Simulation summary

We ran PBEsol + non-self-consistent spin-orbit coupling on a freestanding 0.39 nm thick membrane with (100) surface orientation, made of Pt (Fm-3m) ([001] transport, 2 ML slab, 300 K) (remark: not checked against measurements) and found that its Sharvin conductance per unit width with EF shifted by -0.2 eV is 6.22 G₀/nm, its Sharvin conductance per unit width with EF shifted by -0.1 eV is 6.69 G₀/nm, its Sharvin conductance per unit width with EF shifted by +0.1 eV is 6.04 G₀/nm and its Sharvin conductance per unit width with EF shifted by +0.2 eV is 5.98 G₀/nm. When a free-standing 1.7 nm thick (001) film of TiSi2 (Fddd) (with a the shortest axis and c the longest, 8 atomic layers, with 5.1 F atoms/nm² adsorbed in an ordered layer on the top face, 300 K, current along [1-10]) is calculated with RPBE on rescaled r2SCAN geometries (remark: not checked against measurements), the width-normalized ballistic conductance is 9.17 G₀/nm, the specific ballistic conductance Gb/A is 0.413 ×10¹⁵ S/m², the ballistic conductance per unit area normalised by its bulk value is 0.673, the σ/σ_bulk in the constant relaxation time approximation with τ = τ_bulk is 0.466 and the ballistic conductance normalized to the clean-film value in the same crystallographic direction is 0.873. When a free-standing 1.12 nm thick (10-10) film of MoP (P-6m2) (8 atomic layers, unlike faces with the top one P-terminated, 300 K, current along [1-210]) is calculated with PBEsol on rescaled r2SCAN geometries (remark: not checked against measurements), the Sharvin conductance per unit width with EF shifted by -0.2 eV is 8.10 G₀/nm, the Sharvin conductance per unit width with EF shifted by -0.1 eV is 8.00 G₀/nm, the Sharvin conductance per unit width with EF shifted by +0.1 eV is 7.61 G₀/nm and the Sharvin conductance per unit width with EF shifted by +0.2 eV is 7.22 G₀/nm. We ran RPBE on rescaled r2SCAN geometries on a freestanding 1.05 nm thick membrane with (110) surface orientation, made of Rh-Al compound RhAl (Pm-3m) (5-atomic-layer slab, ordered F adsorption on the top side at a coverage of 8 × 10¹⁴ atoms/cm², conduction along [001] at 300 K) (remark: not checked against measurements) and found that its width-normalized ballistic conductance is 7.95 G₀/nm, its specific ballistic conductance Gb/A is 0.577 ×10¹⁵ S/m², its ballistic conductance per unit area normalised by its bulk value is 1.20, its σ/σ_bulk in the constant relaxation time approximation with τ = τ_bulk is 0.829 and its ballistic conductance normalized to the clean-film value in the same crystallographic direction is 0.882. When a free-standing 1.1 nm thick (111) film of Rh (Fm-3m) (5 atomic layers, 300 K, current along [10-1]) is calculated with PBEsol on rescaled r2SCAN geometries (remark: not checked against measurements; functionals differ widely on its moments), the Sharvin conductance per unit width with EF shifted by -0.2 eV is 27.8 G₀/nm, the Sharvin conductance per unit width with EF shifted by -0.1 eV is 27.0 G₀/nm, the Sharvin conductance per unit width with EF shifted by +0.1 eV is 25.8 G₀/nm and the Sharvin conductance per unit width with EF shifted by +0.2 eV is 25.5 G₀/nm. We ran PBEsol on rescaled r2SCAN geometries on a freestanding 1.83 nm thick membrane with (110) surface orientation, made of Al (Fm-3m) ([1-10] transport, 13 ML slab, 300 K) (remark: not checked against measurements) and found that its Sharvin conductance per unit width with EF shifted by -0.2 eV is 29.9 G₀/nm, its Sharvin conductance per unit width with EF shifted by -0.1 eV is 30.4 G₀/nm, its Sharvin conductance per unit width with EF shifted by +0.1 eV is 34.2 G₀/nm and its Sharvin conductance per unit width with EF shifted by +0.2 eV is 34.0 G₀/nm. When a freestanding 0.72 nm thick membrane with (100) surface orientation, made of Cu (Fm-3m) (4-atomic-layer slab, ordered Cl adsorption on the top side at a coverage of 7.8 × 10¹⁴ atoms/cm², conduction along [011] at 300 K) is calculated with PBEsol on rescaled r2SCAN geometries (remark: not checked against measurements), the Sharvin conductance per unit width with EF shifted by -0.2 eV is 7.60 G₀/nm, the Sharvin conductance per unit width with EF shifted by -0.1 eV is 7.85 G₀/nm, the Sharvin conductance per unit width with EF shifted by +0.1 eV is 6.06 G₀/nm and the Sharvin conductance per unit width with EF shifted by +0.2 eV is 5.42 G₀/nm. When a freestanding 2.93 nm thick membrane with (100) surface orientation, made of Pt-Al compound PtAl (P2_13) (thickness: 24 atomic layers, termination on both faces: Al/Pt cut 0.92 Å above the next Al/Pt layer, temperature: 300 K, current direction: more conductive in-plane <100>) is calculated with PBEsol + non-self-consistent spin-orbit coupling on rescaled r2SCAN geometries (remark: not checked against measurements), the width-normalized ballistic conductance is 6.35 G₀/nm, the specific ballistic conductance Gb/A is 0.168 ×10¹⁵ S/m², the ballistic conductance per unit area normalised by its bulk value is 0.852 and the σ/σ_bulk in the constant relaxation time approximation with τ = τ_bulk is 0.815. We ran RPBE on rescaled r2SCAN geometries on a freestanding 0.72 nm thick membrane with (100) surface orientation, made of Ni-Al compound NiAl (Pm-3m) (thickness 5 atomic layers, two Al-terminated surfaces, plus an ordered top-side F adlayer, areal density 6.1 at./nm², T = 300 K, I ∥ [010]) (remark: not checked against measurements) and found that its Sharvin conductance per unit width with EF shifted by -0.2 eV is 8.69 G₀/nm, its Sharvin conductance per unit width with EF shifted by -0.1 eV is 8.23 G₀/nm, its Sharvin conductance per unit width with EF shifted by +0.1 eV is 8.15 G₀/nm and its Sharvin conductance per unit width with EF shifted by +0.2 eV is 8.80 G₀/nm. We ran r2SCAN on a freestanding 0.73 nm thick membrane with (110) surface orientation, made of Ag (Fm-3m) ([001] transport, 5 ML slab, 300 K) (remark: not checked against measurements) and found that its width-normalized ballistic conductance is 7.48 G₀/nm, its specific ballistic conductance Gb/A is 0.799 ×10¹⁵ S/m², its ballistic conductance per unit area normalised by its bulk value is 0.933 and its σ/σ_bulk in the constant relaxation time approximation with τ = τ_bulk is 0.786. We ran PBEsol on rescaled r2SCAN geometries on a freestanding 1.24 nm thick membrane with (100) surface orientation, made of CoSi2 (cobalt silicide) (Fm-3m) (thickness 9 atomic layers, two Si-terminated surfaces, plus an ordered top-side Cl adlayer, areal density 7.1 at./nm², T = 300 K, I ∥ [011]) (remark: not checked against measurements) and found that its width-normalized ballistic conductance is 12.7 G₀/nm, its specific ballistic conductance Gb/A is 0.794 ×10¹⁵ S/m², its ballistic conductance per unit area normalised by its bulk value is 0.988, its σ/σ_bulk in the constant relaxation time approximation with τ = τ_bulk is 0.784 and its ballistic conductance normalized to the clean-film value in the same crystallographic direction is 0.921. We ran r2SCAN on a freestanding 0.72 nm thick membrane with (110) surface orientation, made of Al-Sc compound Al3Sc (Pm-3m) (thickness 5 atomic layers, two Al-terminated surfaces, plus an ordered top-side N adlayer, areal density 4.2 at./nm², T = 300 K, I ∥ [001]) (remark: not checked against measurements) and found that its Sharvin conductance per unit width with EF shifted by -0.2 eV is 5.50 G₀/nm, its Sharvin conductance per unit width with EF shifted by -0.1 eV is 5.20 G₀/nm, its Sharvin conductance per unit width with EF shifted by +0.1 eV is 3.55 G₀/nm and its Sharvin conductance per unit width with EF shifted by +0.2 eV is 3.36 G₀/nm. We ran PBEsol on rescaled r2SCAN geometries on a freestanding 0.67 nm thick membrane with (111) surface orientation, made of Nb (Im-3m) ([10-1] transport, 7 ML slab, 300 K) (remark: not checked against measurements; functionals differ widely on its moments) and found that its Sharvin conductance per unit width with EF shifted by -0.2 eV is 7.21 G₀/nm, its Sharvin conductance per unit width with EF shifted by -0.1 eV is 5.61 G₀/nm, its Sharvin conductance per unit width with EF shifted by +0.1 eV is 6.27 G₀/nm and its Sharvin conductance per unit width with EF shifted by +0.2 eV is 6.51 G₀/nm. When a freestanding 1.1 nm thick membrane with (111) surface orientation, made of TiN (titanium nitride) (Fm-3m) (9 atomic layers, Ti-terminated on both sides, T = 300 K, transport along [1-21]) is calculated with RPBE on rescaled r2SCAN geometries (remark: not checked against measurements), the Sharvin conductance per unit width with EF shifted by -0.2 eV is 7.05 G₀/nm, the Sharvin conductance per unit width with EF shifted by -0.1 eV is 8.06 G₀/nm, the Sharvin conductance per unit width with EF shifted by +0.1 eV is 9.35 G₀/nm and the Sharvin conductance per unit width with EF shifted by +0.2 eV is 9.84 G₀/nm. When a freestanding 0.66 nm thick membrane with (112) surface orientation, made of NbP (niobium phosphide) (I4_1md) (6-atomic-layer slab, asymmetrically terminated, topmost layer Nb, 300 K, J ∥ [1-10]) is calculated with PBEsol + non-self-consistent spin-orbit coupling on rescaled r2SCAN geometries (remark: not checked against measurements; functionals differ widely on its moments), the Sharvin conductance per unit width with EF shifted by -0.2 eV is 3.32 G₀/nm, the Sharvin conductance per unit width with EF shifted by -0.1 eV is 3.50 G₀/nm, the Sharvin conductance per unit width with EF shifted by +0.1 eV is 4.09 G₀/nm and the Sharvin conductance per unit width with EF shifted by +0.2 eV is 4.30 G₀/nm. When a freestanding 0.64 nm thick membrane with (001) surface orientation, made of Al-Ti compound Al3Ti (I4/mmm) (D022 structure, 3 atomic layers, both faces Al-terminated, 300 K, current along [110]) is calculated with PBEsol on rescaled r2SCAN geometries (remark: not checked against measurements), the Sharvin conductance per unit width with EF shifted by -0.2 eV is 3.13 G₀/nm, the Sharvin conductance per unit width with EF shifted by -0.1 eV is 3.79 G₀/nm, the Sharvin conductance per unit width with EF shifted by +0.1 eV is 6.18 G₀/nm and the Sharvin conductance per unit width with EF shifted by +0.2 eV is 6.06 G₀/nm. We ran r2SCAN on a freestanding 1.19 nm thick membrane with (111) surface orientation, made of Au (Fm-3m) ([10-1] transport, 5 ML slab, 300 K) (remark: not checked against measurements) and found that its width-normalized ballistic conductance is 14.3 G₀/nm, its specific ballistic conductance Gb/A is 0.933 ×10¹⁵ S/m², its ballistic conductance per unit area normalised by its bulk value is 1.03 and its σ/σ_bulk in the constant relaxation time approximation with τ = τ_bulk is 0.995. When a freestanding 1.12 nm thick membrane with (111) surface orientation, made of Ru-Al compound RuAl (Pm-3m) (13 atomic layers, Al-terminated on both sides, T = 300 K, transport along [10-1]) is calculated with RPBE on rescaled r2SCAN geometries (remark: not checked against measurements), the width-normalized ballistic conductance is 10.6 G₀/nm, the specific ballistic conductance Gb/A is 0.726 ×10¹⁵ S/m², the ballistic conductance per unit area normalised by its bulk value is 0.547 and the σ/σ_bulk in the constant relaxation time approximation with τ = τ_bulk is 0.232. We ran RPBE on rescaled r2SCAN geometries on a free-standing 1.72 nm thick (111) film of ZrN (Fm-3m) (13 atomic layers, both faces Zr-terminated, 300 K, current along [1-21]) (remark: not checked against measurements; functionals differ widely on its moments) and found that its Sharvin conductance per unit width with EF shifted by -0.2 eV is 13.5 G₀/nm, its Sharvin conductance per unit width with EF shifted by -0.1 eV is 13.1 G₀/nm, its Sharvin conductance per unit width with EF shifted by +0.1 eV is 13.9 G₀/nm and its Sharvin conductance per unit width with EF shifted by +0.2 eV is 14.6 G₀/nm. When a freestanding 1.88 nm thick membrane with (10-10) surface orientation, made of Ru (P6_3/mmc) (conduction along [0001] at 300 K, 16 layers of atoms, each face ending in Ru and cut 0.78 Å above the layer beneath) is calculated with r2SCAN (remark: not checked against measurements; magnetic here, unlike the bulk, perhaps spuriously; functionals differ widely on its moments), the width-normalized ballistic conductance is 26.9 G₀/nm, the specific ballistic conductance Gb/A is 1.11 ×10¹⁵ S/m², the ballistic conductance per unit area normalised by its bulk value is 0.661, the σ/σ_bulk in the constant relaxation time approximation with τ = τ_bulk is 0.432 and the majority-spin fraction of the ballistic conductance is 52 %. When a freestanding 0.22 nm thick membrane with (0001) surface orientation, made of Os (P6_3/mmc) (1-atomic-layer slab, [1-100] transport direction, 300 K) is calculated with RPBE on rescaled r2SCAN geometries (remark: not checked against measurements; the relaxation wasn't fully converged; functionals differ widely on its moments), the Sharvin conductance per unit width with EF shifted by -0.2 eV is 10.5 G₀/nm, the Sharvin conductance per unit width with EF shifted by -0.1 eV is 10.7 G₀/nm, the Sharvin conductance per unit width with EF shifted by +0.1 eV is 10.2 G₀/nm and the Sharvin conductance per unit width with EF shifted by +0.2 eV is 9.91 G₀/nm. We ran r2SCAN on a freestanding 0.48 nm thick membrane with (111) surface orientation, made of Ta (Im-3m) ([1-21] transport, 5 ML slab, 300 K) (remark: not checked against measurements; magnetic here, unlike the bulk, perhaps spuriously; functionals differ widely on its moments) and found that its Sharvin conductance per unit width with EF shifted by -0.2 eV is 3.63 G₀/nm, its Sharvin conductance per unit width with EF shifted by -0.1 eV is 3.04 G₀/nm, its Sharvin conductance per unit width with EF shifted by +0.1 eV is 3.92 G₀/nm and its Sharvin conductance per unit width with EF shifted by +0.2 eV is 3.62 G₀/nm. When a freestanding 1.8 nm thick membrane with (112) surface orientation, made of TaAs (tantalum arsenide) (I4_1md) (16-atomic-layer slab, asymmetrically terminated, topmost layer Ta, 300 K, J ∥ [1-10]) is calculated with r2SCAN (remark: not checked against measurements; magnetic here, unlike the bulk, perhaps spuriously; functionals differ widely on its moments; very sensitive to the Fermi level), the Sharvin conductance per unit width with EF shifted by -0.2 eV is 2.87 G₀/nm, the Sharvin conductance per unit width with EF shifted by -0.1 eV is 1.68 G₀/nm, the Sharvin conductance per unit width with EF shifted by +0.1 eV is 3.19 G₀/nm and the Sharvin conductance per unit width with EF shifted by +0.2 eV is 3.59 G₀/nm. We ran RPBE on rescaled PBEsol geometries on a freestanding 0.74 nm thick membrane with (11-20) surface orientation, made of Co (P6_3/mmc) ([0001] transport, 6 ML slab, 300 K) (remark: not checked against measurements) and found that its Sharvin conductance per unit width with EF shifted by -0.2 eV is 9.15 G₀/nm, its Sharvin conductance per unit width with EF shifted by -0.1 eV is 9.35 G₀/nm, its Sharvin conductance per unit width with EF shifted by +0.1 eV is 10.0 G₀/nm and its Sharvin conductance per unit width with EF shifted by +0.2 eV is 11.5 G₀/nm.